Computed values

| Compound | Space group | Theory | Result |
|---|---|---|---|
| monoclinic Al2Mn4Bi2PbCaO16 | Pm | r²SCAN+U+rVV10 | slope of wavenumber versus pressure for the highest mode at the Brillouin zone centre 2.94 cm⁻¹ per GPa; −∂ln ω/∂ln V of the highest-frequency phonon at Γ 0.41; pressure coefficient of the highest-frequency Raman mode 2.94 cm⁻¹ per GPa; lowest Grüneisen coefficient of Brillouin-zone-centre vibrations with frequencies exceeding 50 cm⁻¹ -0.14; bulk modulus from hydrostatic compression 101 GPa; ω_max(Γ) without LO-TO splitting 724 cm^-1 |
| tetragonal Pd3NiSr4B4N4 | P-42m | r2SCAN | slope of wavenumber versus pressure for the highest mode at the Brillouin zone centre 1.47 cm⁻¹ per GPa; −∂ln ω/∂ln V of the highest-frequency phonon at Γ 0.12; pressure coefficient of the highest-frequency Raman mode 1.47 cm⁻¹ per GPa; lowest Grüneisen coefficient of Brillouin-zone-centre vibrations with frequencies exceeding 50 cm⁻¹ 0.12; bulk modulus from hydrostatic compression 111 GPa; ω_max(Γ) without LO-TO splitting 1326 cm^-1 |
| GdTiO3 | Pnma | r²SCAN+U | slope of wavenumber versus pressure for the highest mode at the Brillouin zone centre 4.53 cm⁻¹ per GPa; −∂ln ω/∂ln V of the highest-frequency phonon at Γ 1.33; pressure coefficient of the highest-frequency Raman mode 4.53 cm⁻¹ per GPa; lowest Grüneisen coefficient of Brillouin-zone-centre vibrations with frequencies exceeding 50 cm⁻¹ 0.51; bulk modulus from hydrostatic compression 188 GPa; ω_max(Γ) without LO-TO splitting 640 cm^-1 |
| tetragonal Al32Co15Zr12 | P4/mmm | r2SCAN | slope of wavenumber versus pressure for the highest mode at the Brillouin zone centre 4.72 cm⁻¹ per GPa; −∂ln ω/∂ln V of the highest-frequency phonon at Γ 1.62; pressure coefficient of the highest-frequency Raman mode 4.72 cm⁻¹ per GPa; bulk modulus from hydrostatic compression 137 GPa; ω_max(Γ) without LO-TO splitting 399 cm^-1 |